DFT results

ZrF4(-111) in the β phase, reaction ZrCl3* + F* + SiCl4(g) → ZrCl4* + SiFCl3(g) at a top Zr atom (originally bonded to 6 F), in-plane supercell area: 1.80 nm2 by r²SCAN+rVV10 (remark: not checked against measurements; a state may be metastable) => reaction energy for uptake of the ligand 0.21 eV
loss of one H atom from adsorbed CH3NH to the Al/Ir-terminated IrAl(110) surface, leaving CH2NH* and H* by RPBE//rev-vdW-DF2 => intrinsic activation energy of the surface step, from the adsorbed reactant 0.79 eV
O substituting for one Ru atom at a depth of 4.4 Å in Ru(10-11), O displaced from the lattice site after relaxation by rev-vdW-DF2 (remark: this method missed its lab check on pure metals) => substitutional formation energy E_f (μ_O from gaseous H2O minus H2, μ_Ru from bulk solid Ru) 3.78 eV
SiOH(a) → OH(a) + Si(a) on the Mo(110) facet by rev-vdW-DF2 (remark: not checked against measurements) => reaction energy for separately adsorbed reactants and products -0.29 eV
P on Si's site near the interface of HfO2/SiO2 on Si0.75Ge0.25(001) strained to Si, interface 1 (upper (001) face of Si0.75Ge0.25 under SiO2), 3.1 Å into Si0.75Ge0.25 by TASK (remark: one site in one model; shallow levels aren't counted) => thermodynamically stable charge state for all Fermi levels in the Si0.75Ge0.25 gap 1 e
SiH4 adsorbed on bare zinc-blende ZnS(110), coverage 0.82 × 10¹⁴ cm⁻², molecular state by RPBE-D3//r²SCAN+rVV10 (remark: the same calculation in r2SCAN+rVV10 missed its lab check) => adsorbate binding energy Eb (more negative = stronger binding) -0.35 eV
Ga2O3 with an amorphous structure, Ga atom (bonded to 4 O; 3.50 Å from the defect) at an O vacancy holding one H (charge +1; as H on metal; the missing O was bonded to 3 Ga; nearest metals Ga at 1.7 Å, Ga at 2.5 Å, Ga at 2.6 Å, Ga at 3.6 Å and Ga at 3.6 Å) by DFT (r2SCAN) (remark: such values missed their lab check; a learned potential made the glass; includes a lasting rearrangement of the glass) => C_Q(⁷¹Ga) -36.4 MHz, asymmetry parameter η of the electric field gradient tensor 0.48
InGaZnO4 in P2/m, Sn on Ga's site next to interstitial O, Ga and Zn ordered in rows, charge 0, spin 1/2, about C1 symmetry, nucleus: Sn with 6 O at 2.00 to 2.21 Å, part of the defect, 3.9 Å from the atom with the most spin by PBEsol on HSE06 geometries (remark: this charge is never the stable one) => local spin population from Voronoi analysis 0.002 electrons
SrPd2P2 in I4/mmm, at the r2SCAN equilibrium geometry by PBEsol + Boltzmann transport with a constant mean free path (remark: not checked against measurements) => orbital MR (B ⊥ I, Bλ = 100 T nm, three-axis average) 0.31 %, orbital MR (B ⊥ I, Bλ = 1000 T nm, three-axis average) 15 %, relative resistivity change from orbital motion in a longitudinal magnetic field, averaged over three axes at Bℓ = 100 T nm 0.20 %, relative resistivity change from orbital motion in a longitudinal magnetic field, averaged over three axes at Bℓ = 1000 T nm 11 %
diamond cubic Si in Fd-3m, interstitial Nb, charge 0, spin 1/2, about C3v symmetry, nucleus: Si with 4 Si at 2.35 to 2.48 Å and 1 Nb at 2.74 Å, 2.74 Å from the atom with the most spin, mean of 3 alike by PBEsol on HSE06 geometries (remark: sensitive to the k-mesh) => local spin population from Voronoi analysis 0.056 electrons
alpha-quartz SiO2, vacancy–Hf complex (Vac_O–Hf_Si), charge -1, spin 1/2, about C1 symmetry, nucleus: Si with 3 O at 1.68 Å and 1 Hf at 2.62 Å, 2.62 Å from the atom with the most spin by PBEsol on HSE06 geometries (remark: a lower, rearranged state exists; the isotropic part lacks core polarization) => ²⁹Si isotropic hyperfine coupling constant 47.9 MHz, ²⁹Si anisotropic hyperfine parameter b (with A∥ = a + 2b) -9.88 MHz
amorphous mixed oxide of indium, gallium and zinc in the atomic proportions 2:2:1, O atom (bonded to 3 In and 1 Ga; 2.94 Å from the defect) at interstitial H (charge -1; as a hydroxyl; nearest metals In at 2.6 Å, In at 2.8 Å, In at 2.9 Å, Ga at 3.0 Å and In at 3.1 Å) by HSE06 on r²SCAN geometries (remark: such values missed their lab check; a learned potential made the glass; the structure isn't a minimum in HSE06; metals trap two of the electrons, and in HSE06 such forms are almost never as stable as charge +1; includes a lasting rearrangement of the glass) => ¹⁷O quadrupolar coupling constant C_Q 1.66 MHz
Si3Ge (P-4m2) with Ga on 2.08% of the Si sites (7.5×10²⁰ cm⁻³), ordered alloy, periodic array of neutral dopants, site beside 2 Si and 2 Ge, at the undoped r2SCAN lattice, site symmetry mm2, no spin-orbit coupling by TASK on r²SCAN geometries (remark: not checked against measurements; another form is close in energy, and other methods may prefer it) => EV − EF 0.302 eV, energy difference between the conduction band edge and the Fermi level (Ec − EF) 1.003 eV
Cu(100) surface carrying 15.8 adsorbed chlorine atoms per nm², with no termination before adsorption, removal of one surface atom as Cu(g), in-plane supercell area: 1.01 nm2 by rev-vdW-DF2//r²SCAN+rVV10 (remark: not checked against measurements; a rebuilt layer, which a real surface needn't reach; an upper bound) => removal energy at the easiest site found, with any ligands taken from the surface 3.53 eV
gaseous CF3OCH2 by ωB97M-V//ωB97X-D3(BJ) (remark: not checked against measurements) => AEA (anion rearranges) 2.20 eV
CHCHCHC* on Co/Si-terminated CoSi(100) by rev-vdW-DF2 (remark: this method missed its lab check) => formation energy referenced to gas-phase CH4 and H2 4.35 eV
α-As2Se3, Mg dopant on an As site, 4e Wyckoff site, 3 Se neighbours, mean distance 2.42 Å by DD-RSH-CAM (remark: a charge may not be stable; this method missed its lab check) => highest stable charge state 3 e
interstitial Cl in amorphous In-Ga-Zn-O with an In:Ga:Zn atomic ratio of 2:3:1, charge -1, as a chloride ion, with Cl bonded to In at 2.54 Å, Ga at 2.56 Å by DFT (r2SCAN) (remark: a learned potential made the glass) => maximum harmonic wavenumber ν̃_max of the defect atoms, host held fixed 250 1/cm, net Bader charge of that chlorine atom -0.67 e
bulk diffusion of H in Rh by DFT-PBEsol (remark: the same calculation in r2SCAN missed its lab check) => total activation energy for diffusion 0.49 eV
one absorbed water molecule (undissociated or split into a hydroxyl pair) in an amorphous oxide with cation ratio In:Ga:Zn = 4:1:1, at a site beside a void where it rests at charge 0 as two hydroxyls, with O bonded to Zn at 2.08 Å, In at 2.26 Å, In at 2.26 Å, and O bonded to In at 2.09 Å, In at 2.17 Å, Fermi level at the conduction band minimum, against water vapour by HISS (remark: a learned potential made the glass; not checked against measurements, and a related check on crystals missed; without dispersion; one site in one model) => E_f (q = 0) -1.16 eV
AlN (wurtzite), Mg content 16.7% and Si content 16.7% of cation sites, (0001) film, equibiaxial strain +3%, one SQS realization (Al32Mg8Si8N48), single polarization domain by DFT (r2SCAN) (remark: the same calculation in r2SCAN+rVV10 missed its lab check) => d33,eff of a clamped film along the film normal 7.61 pm/V
CuAl2 (110) in I4/mcm, outer planes as cut: Al/Al2/Al/Cu2 at depths of 0.0/1.4/2.7/3.5 Å, axes: 6.0 × 6.0 × 4.9 Å by r²SCAN+rVV10//rev-vdW-DF2 (remark: not checked against measurements; in this method the crystal is unstable against its neighbouring phases) => surface energy per unit area (at mid-range chemical potentials) 1.57 J/m^2
isolated Se⁰–Tl⁰ atom pair, lowest electronic state obtained, classical binary collision, repulsive part of the potential only, energy in the centre-of-mass frame by scalar-relativistic Hartree-Fock (remark: not checked against measurements) => momentum transfer cross-section σmt at a collision energy of 100 eV 5.11 Å², momentum transfer cross-section σmt at a collision energy of 300 eV 3.31 Å², momentum transfer cross-section σmt at a collision energy of 1000 eV 1.90 Å², momentum transfer cross-section σmt at a collision energy of 3000 eV 1.04 Å²
180° ferroelectric domain wall parallel to (100) in the polar orthorhombic (Pca2_1) phase of Hf0.5Zr0.5O2, with the tetragonal pattern kept and the polar layers in register, cations ordered in planes that alternate along c, at -2% biaxial strain across the polar axis by LDA on r²SCAN+rVV10 geometries (remark: not checked against measurements; the cell's two walls differ) => wall energy 267.7 mJ/m², rigid-wall hopping barrier for one step, O staying in its cation tetrahedron 80.1 mJ/m²
substrate-free ZrO2 film 8 cation layers thick, cut parallel to the (110) plane of the monoclinic P21/c crystal, peroxide-type oxygen adsorption on both sides, 1 O per side per 39 Å² cell by r²SCAN+rVV10 (remark: not checked against measurements) => layer-averaged bond length for cation layer 1 (layer 1 outermost, both faces averaged) 2.101 Å, layer-averaged bond length for cation layer 2 (layer 1 outermost, both faces averaged) 2.157 Å, layer-averaged bond length for cation layer 3 (layer 1 outermost, both faces averaged) 2.135 Å, layer-averaged bond length for cation layer 4 (layer 1 outermost, both faces averaged) 2.138 Å
rock-salt MgO, vacancy–N complex (Vac_O–N_O), lowest-energy structure taken separately for each charge by DFT (r2SCAN) (remark: not checked against measurements) => trace of the relaxation volume tensor for q = -1, EF at the VBM 6.9 Å^3, relaxation volume in charge state -1 with the Fermi level at the conduction band minimum -2.9 Å^3, min. slope of formation energy vs. (001) biaxial tensile strain across orientational variants of the defect, q = -1, EF = VBM -102 meV/%, biaxial strain coefficient of the defect formation energy ((001) plane, tensile positive), highest value over all orientations, charge state -1, Fermi energy at the valence-band edge -93 meV/%, strain derivative of the defect formation energy for uniaxial stress along [110] (tensile strain positive), charge state -1, EF at the VBM, minimum over defect orientations -48 meV/%, maximum strain derivative of the defect formation energy over orientations, uniaxial tension along [110], charge state -1, Fermi level at the VBM -41 meV/%
antipolar Pbca phase of Hf0.25Zr0.75O2 with 3.12% Ce substitution on the cation sublattice, no applied stress, one SQS realization with cell contents Zr24Hf7CeO64 by r²SCAN+rVV10 => shortest axis of the pseudocubic unit cell 5.038 Å, intermediate pseudocubic lattice constant 5.088 Å, max(apc, bpc, cpc) 5.260 Å
the gas-phase silylation SiH2Cl2 + Si2Cl6 → SiH2ClSiCl3 + SiCl4 by r²SCAN-D4//ωB97X-D3(BJ) (remark: not checked against measurements) => 298 K activation enthalpy for the singlet channel measured from the separated-reactant asymptote 257.2 kJ mol⁻¹
the gas-phase dissociative electron attachment e⁻ + OCH3 → CH3 + O⁻, parent molecule: methoxy radical by PBE0-D3(BJ)//ωB97X-D3(BJ) (remark: not checked against measurements) => thermochemical reaction threshold ΔE(0 K) 2.56 eV
gas-phase reaction SiI3CH2CHCH2 → SiI2CH2CHCH2 + I by ωB97M-V//PBE0-D3(BJ) (remark: not checked against measurements) => ΔH_rxn at 298 K 288.1 kJ mol⁻¹
NiSi in Pnma, bound F–vacancy pair, with the vacancy on the Si site,, F neighboring 3 Ni, incl. Si vacancy formation, μ_F from HF with H2 as product, μ_Si from pure Si by DFT (r2SCAN) (remark: not checked against measurements) => solution energy without ZPE correction 2.62 eV, dissolution energy including zero-point vibrational energy 2.55 eV
Cs/1H-MoSe2 monolayer with one upper-face Se monovacancy (one Cs atom, no substrate) by r²SCAN+rVV10 (remark: this method missed its lab check) => adsorption energy at the most stable site, relative to the isolated atom (positive = bound) 3.04 eV, ETS − E_free atom for penetration through the sheet 6.63 eV, energy at the most stable site relative to bulk Cs -2.27 eV, transition-state energy for passing through the sheet, relative to bulk Cs 7.41 eV, energy at the most stable site relative to an adatom on the pristine sheet -1.21 eV, energy at the through-sheet saddle point with respect to an adatom on the defect-free sheet 8.46 eV